Computed values

## Sn2LaTe4 (space group Cmcm)
r²SCAN+rVV10 results
5s-projected electron count per Te site in the occupied bands: 1.7
centre of gravity of the occupied Te 5s states with respect to the Fermi energy: -11.04 eV
5p-projected electron count per Te site in the occupied bands: 4.4
centre of gravity of the occupied Te 5p states with respect to the Fermi energy: -2.41 eV

## AlCuPt3 (space group Cmcm)
r²SCAN results
5d-projected electron count per Pt site in the occupied bands: 9.1
centre of gravity of the occupied Pt 5d states with respect to the Fermi energy: -3.48 eV
3d-projected electron count per Cu site in the occupied bands: 9.7
centre of gravity of the occupied Cu 3d states with respect to the Fermi energy: -2.66 eV
3p-projected electron count per Al site in the occupied bands: 2.2
centre of gravity of the occupied Al 3p states with respect to the Fermi energy: -4.83 eV

## Sc4Ge2Sb (space group I-42d)
r²SCAN results
5s-projected electron count per Sb site in the occupied bands: 1.6
centre of gravity of the occupied Sb 5s states with respect to the Fermi energy: -10.09 eV
5p-projected electron count per Sb site in the occupied bands: 4.0
centre of gravity of the occupied Sb 5p states with respect to the Fermi energy: -3.28 eV

## Ni4Zr2ScGe4 (space group Immm)
r²SCAN results
4s-projected electron count per Ge site in the occupied bands: 1.4
centre of gravity of the occupied Ge 4s states with respect to the Fermi energy: -9.46 eV
4p-projected electron count per Ge site in the occupied bands: 3.2
centre of gravity of the occupied Ge 4p states with respect to the Fermi energy: -3.56 eV

## NiErSi2 (space group Cmcm)
r²SCAN results
5d-projected electron count per Er site in the occupied bands: 2.3
centre of gravity of the occupied Er 5d states with respect to the Fermi energy: -3.12 eV
3d-projected electron count per Ni site in the occupied bands: 8.9
centre of gravity of the occupied Ni 3d states with respect to the Fermi energy: -2.75 eV
3p-projected electron count per Si site in the occupied bands: 2.9
centre of gravity of the occupied Si 3p states with respect to the Fermi energy: -3.96 eV

## YBaBO4 (space group P21/m)
r²SCAN results
5p-projected electron count per Ba site in the occupied bands: 5.9
barium 5p band centre (filled states only, valence band top at zero): -10.74 eV
4d-projected electron count per Y site in the occupied bands: 1.2
yttrium 4d band centre (filled states only, valence band top at zero): -2.45 eV
2p-projected electron count per B site in the occupied bands: 1.0
boron 2p band centre (filled states only, valence band top at zero): -4.17 eV

## Ni2CaGeN (space group Cmcm)
r²SCAN results
2p-projected electron count per N site in the occupied bands: 4.5
centre of gravity of the occupied N 2p states with respect to the Fermi energy: -3.94 eV

## C16H20O3 (space group P-1)
r²SCAN+rVV10 results
2p-projected electron count per C site in the occupied bands: 2.8
carbon 2p band centre (filled states only, valence band top at zero): -5.05 eV
1s-projected electron count per H site in the occupied bands: 0.6
hydrogen 1s band centre (filled states only, valence band top at zero): -5.20 eV
2p-projected electron count per O site in the occupied bands: 4.5
oxygen 2p band centre (filled states only, valence band top at zero): -4.22 eV

## BeKAsO4 (space group I-4)
r²SCAN results
2p-projected electron count per O site in the occupied bands: 5.0
oxygen 2p band centre (filled states only, valence band top at zero): -1.96 eV

## AlRuCoZr (space group F-43m)
r²SCAN results
3p-projected electron count per Al site in the occupied bands: 2.3
aluminum 3p band centre (filled states only, valence band top at zero): -3.34 eV

## Ga5AuSc (space group P4/mmm)
r²SCAN results
4p-projected electron count per Ga site in the occupied bands: 2.1
centre of gravity of the occupied Ga 4p states with respect to the Fermi energy: -4.18 eV

## SnGe4Se5 (space group C2/m)
r²SCAN results
4p-projected electron count per Se site in the occupied bands: 4.4
centre of gravity of the occupied Se 4p states with respect to the Fermi energy: -3.81 eV

## copper tantalum telluride (space group P-43m)
r²SCAN+rVV10 results
3d-projected electron count per Cu site in the occupied bands: 9.8
copper 3d band centre (filled states only, valence band top at zero): -2.56 eV
5d-projected electron count per Ta site in the occupied bands: 4.1
tantalum 5d band centre (filled states only, valence band top at zero): -2.65 eV
5s-projected electron count per Te site in the occupied bands: 1.8
tellurium 5s band centre (filled states only, valence band top at zero): -11.36 eV

## Hf2Rh3In (space group P-3m1)
r²SCAN results
5p-projected electron count per In site in the occupied bands: 2.3
centre of gravity of the occupied In 5p states with respect to the Fermi energy: -3.69 eV

## Sn2Ni2Th (space group P4/nmm)
r²SCAN results
5s-projected electron count per Sn site in the occupied bands: 1.3
centre of gravity of the occupied Sn 5s states with respect to the Fermi energy: -7.98 eV
5p-projected electron count per Sn site in the occupied bands: 2.9
centre of gravity of the occupied Sn 5p states with respect to the Fermi energy: -3.21 eV

## Ta2Ir2In (space group P4/mbm)
r²SCAN results
5d-projected electron count per Ta site in the occupied bands: 3.9
centre of gravity of the occupied Ta 5d states with respect to the Fermi energy: -3.26 eV
5d-projected electron count per Ir site in the occupied bands: 7.9
centre of gravity of the occupied Ir 5d states with respect to the Fermi energy: -3.74 eV
5s-projected electron count per In site in the occupied bands: 1.1
centre of gravity of the occupied In 5s states with respect to the Fermi energy: -6.60 eV

## Ir6Al2B (space group Fm-3m)
r²SCAN results
5d-projected electron count per Ir site in the occupied bands: 7.9
centre of gravity of the occupied Ir 5d states with respect to the Fermi energy: -3.26 eV
3p-projected electron count per Al site in the occupied bands: 2.1
centre of gravity of the occupied Al 3p states with respect to the Fermi energy: -4.54 eV
2p-projected electron count per B site in the occupied bands: 2.6
centre of gravity of the occupied B 2p states with respect to the Fermi energy: -5.93 eV

## rubidium pentahydrogen diphosphate (space group C2/c)
r²SCAN results
2p-projected electron count per O site in the occupied bands: 5.0
oxygen 2p band centre (filled states only, valence band top at zero): -2.58 eV

## AlGa2CuSr (space group I-4m2)
r²SCAN results
3d-projected electron count per Cu site in the occupied bands: 9.7
centre of gravity of the occupied Cu 3d states with respect to the Fermi energy: -2.97 eV
4s-projected electron count per Ga site in the occupied bands: 1.2
centre of gravity of the occupied Ga 4s states with respect to the Fermi energy: -6.58 eV
4p-projected electron count per Ga site in the occupied bands: 2.7
centre of gravity of the occupied Ga 4p states with respect to the Fermi energy: -2.45 eV

## GaCuTe4Cl4 (space group P21/c)
r²SCAN+rVV10 results
3d-projected electron count per Cu site in the occupied bands: 9.8
copper 3d band centre (filled states only, valence band top at zero): -2.14 eV
4s-projected electron count per Ga site in the occupied bands: 0.9
gallium 4s band centre (filled states only, valence band top at zero): -9.85 eV
4p-projected electron count per Ga site in the occupied bands: 1.5
5s-projected electron count per Te site in the occupied bands: 1.9

## IrRhCo (space group Imm2)
r²SCAN results
3d-projected electron count per Co site in the occupied bands: 7.6
centre of gravity of the occupied Co 3d states with respect to the Fermi energy: -2.61 eV
4d-projected electron count per Rh site in the occupied bands: 8.2
centre of gravity of the occupied Rh 4d states with respect to the Fermi energy: -3.34 eV
5d-projected electron count per Ir site in the occupied bands: 7.9
centre of gravity of the occupied Ir 5d states with respect to the Fermi energy: -3.67 eV

## Tb2B2C3 (space group Cmmm)
r²SCAN results
5d-projected electron count per Tb site in the occupied bands: 2.0
centre of gravity of the occupied Tb 5d states with respect to the Fermi energy: -3.05 eV
2p-projected electron count per B site in the occupied bands: 2.3
centre of gravity of the occupied B 2p states with respect to the Fermi energy: -4.78 eV
2p-projected electron count per C site in the occupied bands: 3.2
centre of gravity of the occupied C 2p states with respect to the Fermi energy: -6.18 eV

## Sn6As5 (space group C2/m)
r²SCAN+rVV10 results
5s-projected electron count per Sn site in the occupied bands: 1.6
centre of gravity of the occupied Sn 5s states with respect to the Fermi energy: -6.50 eV
5p-projected electron count per Sn site in the occupied bands: 2.1
4s-projected electron count per As site in the occupied bands: 1.7
centre of gravity of the occupied As 4s states with respect to the Fermi energy: -10.86 eV
4p-projected electron count per As site in the occupied bands: 3.6

## PaWO4 (space group I-4m2)
r²SCAN+U results
2p-projected electron count per O site in the occupied bands: 4.7
oxygen 2p band centre (filled states only, valence band top at zero): -4.48 eV